Computed values

Na3Ag3Sb2 (space group R-3m) / DFT-HSE06 (remark: without LO-TO splitting) / highest-frequency Γ mode without LO–TO splitting: 215 cm⁻¹
hafnium germanate (space group Pmn2₁) / MACE-MPA-0 (machine-learned potential) / ΔHf: -2.50 eV per atom
B₂CS (space group I4̄2d) / DFT-r2SCAN / second-order elastic constant C13: 98.38 GPa / second-order elastic constant C33: 494.1 GPa / second-order elastic constant C44: 251.8 GPa / Poisson's ratio (Voigt–Reuss–Hill average): 0.119 / longitudinal acoustic velocity (polycrystalline average): 12.97 km s⁻¹ / vt (polycrystal): 8.530 km s⁻¹
YNiCdSi₂ (space group I4̄m2) / LAK / calculated band gap: 0.00 eV
ordered CaHf₀.₅Zr₀.₅Sb₀.₅P₁.₅ (space group Pm) / r²SCAN+SOC / D(E) averaged from about 0.2 eV below to about 0.2 eV above EF: 0.141 states/eV per atom
La₂NSeF (space group C2/m) / PET-MAD-S 1.6 (machine-learned potential) / V/N: 22.2 Å³/atom
Pb4SnSTe4 (space group R-3m) / DFT-r2SCAN (remark: without LO-TO splitting) / highest-frequency Γ mode without LO–TO splitting: 184 cm⁻¹
PdAuIn2 (space group Fm-3m) / DFT-PBEsol (remark: without LO-TO splitting) / highest-frequency Γ mode without LO–TO splitting: 129 cm⁻¹